* Ti$_6$W$_3$Co$_2$Ni [Cmmm]: vdW-DF2 (remark: doubtful: the cells may be in different spin or electronic states, so their differences needn't come from the stated change) bulk modulus B$_0$ 159 GPa
* Fe4Co3 [R-3m], (0001) surface, 17.0 Å film: DFT-HSE06 net magnetization 2.53 μB per atom
* Ti$_2$CN [P3m1], $\mathrm{Mn_{Ti}}$ center (site 6 of 6), 1 in 24: DFT-HSE06 density of electronic states g(E) within roughly 0.4 eV on either side of the Fermi level 0.194 states/eV per atom, DOS spin polarization near E$_F$ -1.31 %, total spin magnetic moment of the cell 4.805 Bohr magnetons, maximum local spin moment 4.165 Bohr magnetons
* CaMgAg$_4$ [F$\bar{4}$3m], $\mathrm{Li_{Mg}}$ center, 1 in 4: MS-B86bl density of electronic states g(E) within roughly 0.4 eV on either side of the Fermi level 0.446 states/eV per atom
* MgZnSe2 [I-42d], Sb substituting for Mg, 1 in 8: DFT-PBEsol (remark: doubtful) total spin magnetic moment of the cell 0.183 Bohr magnetons, maximum local spin moment 0.044 Bohr magnetons
* Pt$_3$Cu$_2$Al$_{10}$ [I4/mmm], $\mathrm{Zn_{Cu}}$ center, 1 in 4: DFT-r2SCAN cell parameter a 4.128 Å, c-axis lattice parameter 29.52 Å, average distance from the dopant site to its 8 nearest neighbors 2.572 Å, change in average atomic volume 0.841 %
* BeZnGe$_2$As$_4$ [I$\bar{4}$2m], $\mathrm{Te_{As}}$ center, 1 in 16: DFT-PBEsol (remark: doubtful) energy of substitution 0.39 eV
* Ru$_3$RhAl$_4$ (100) surface [I4/mmm], 4.2 Å film: DFT-r2SCAN work function Φ 4.74 eV